{"formula": "SrAgBi", "sg": "P6̄m2, No. 187", "xc": "revTPSS", "density of states within about 0.2 eV of the Fermi level [states/eV per atom]": 0.268, "mean Fermi velocity [10⁵ m/s]": 3.992}
{"formula": "Nb₂PtS₄Se₂", "sg": "P3m1, No. 156", "xc": "DFT (LDA)", "density of states within about 0.2 eV of the Fermi level [states/eV per atom]": 0.499}
{"formula": "Cu2Ir", "sg": "Cmcm", "xc": "DFT (LDA)", "density of states within about 0.2 eV of the Fermi level [states/eV per atom]": 0.861}
{"formula": "Fe2AlSi", "sg": "P4/mmm", "xc": "SCAN", "density of states within about 0.2 eV of the Fermi level [states/eV per atom]": 0.787, "mean Fermi velocity [10⁵ m/s]": 2.912}
{"formula": "AuAlF₆", "sg": "R3̄, No. 148", "xc": "PBEsol+D3(BJ)", "remark": "doubtful: a missing or small moment may come from starting with too little spin, or none", "density of states within about 0.2 eV of the Fermi level [states/eV per atom]": 1.274}
{"formula": "Mg2CoSn", "sg": "P63/mmc", "case": "+1% uniaxial strain along [11-20]", "xc": "DFT-r2SCAN", "density of states within about 0.2 eV of the Fermi level [states/eV per atom]": 0.563, "energy relative to the unstrained cell [meV/atom]": 0.819, "uniaxial stress, positive in tension [GPa]": 1.270}
{"formula": "HfPdAuGa", "sg": "F4̄3m, No. 216", "xc": "DFT-HSE06", "density of states within about 0.2 eV of the Fermi level [states/eV per atom]": 0.298, "mean Fermi velocity [10⁵ m/s]": 7.992}
{"formula": "MgSnTe", "sg": "F4̄3m, No. 216", "xc": "DFT-HSE06", "density of states within about 0.2 eV of the Fermi level [states/eV per atom]": 0.409, "mean Fermi velocity [10⁵ m/s]": 5.246}
{"formula": "HfPt₄", "sg": "I4/m, No. 87", "xc": "DFT-HSE06", "density of states within about 0.2 eV of the Fermi level [states/eV per atom]": 0.696}
{"formula": "TiCuGaAl", "sg": "Pmmm, No. 47", "xc": "DFT (LDA)", "density of states within about 0.2 eV of the Fermi level [states/eV per atom]": 0.419, "mean Fermi velocity [10⁵ m/s]": 4.775}
{"formula": "ordered TiPtNiIn₀.₅Al₀.₅", "sg": "P4̄m2, No. 115", "case": "pressure: 3 GPa", "xc": "DFT-PBEsol", "density of states within about 0.2 eV of the Fermi level [states/eV per atom]": 0.792}
{"formula": "Ti₅Al₂", "sg": "C2/m, No. 12", "case": "pressure: 12 GPa", "xc": "DFT (LDA)", "density of states within about 0.2 eV of the Fermi level [states/eV per atom]": 0.943}